First-principles data

compound	case	method	result
gaseous GeH3Ph	name: phenylgermane	ωB97X-D3(BJ)	Hirshfeld charge on the Ge atom 0.28 e; Hirshfeld charge on each lone H on the central Ge -0.07 e; Hirshfeld charge on the phenyl ligand -0.09 e
gaseous GeH2Cl	name: chlorogermyl radical	ωB97X-D3(BJ)	Hirshfeld charge on the Ge atom 0.26 e; Hirshfeld charge on each H atom -0.04 e; Hirshfeld charge on the Cl atom -0.17 e; Hirshfeld spin population on the Ge atom 0.75; Hirshfeld spin population on each H atom 0.07; Hirshfeld spin population on the Cl atom 0.11
gaseous GeF4(PH3)⁺	doublet, in loosely held pieces, cation of: tetrafluoro(phosphine)germanium	ωB97X-D3(BJ)	Hirshfeld charge on the Ge atom 0.81 e; least positive Hirshfeld charge on one F atom -0.18 e; most positive Hirshfeld charge on one F atom -0.17 e; Hirshfeld spin population on the Ge atom 0.01; lowest Hirshfeld spin population on one F atom 0.00; highest Hirshfeld spin population on one F atom 0.04
gaseous GeF2Cl	name: chlorodifluorogermyl radical	ωB97X-D3(BJ)	Hirshfeld charge on the Ge atom 0.54 e; Hirshfeld charge on each F atom -0.22 e; Hirshfeld charge on the Cl atom -0.10 e; Hirshfeld spin population on the Ge atom 0.65; Hirshfeld spin population on each F atom 0.09; Hirshfeld spin population on the Cl atom 0.17